Calculated properties

| Crystal | Symmetry | Functional | Result |
|---|---|---|---|
| Ag4Ce3Ge4 | Immm | DFT-r2SCAN | principal component of the electric field gradient at the silver site -3.25 ×10²¹ V/m²; EFG asymmetry parameter η at the Ag site 0.50 |
| Ge3La2Rh | Fmmm | DFT-r2SCAN | reflectance at 450 nm 45 %; reflectance at 550 nm 48 %; reflectance at 633 nm 49 %; reflectance at 650 nm 49 % |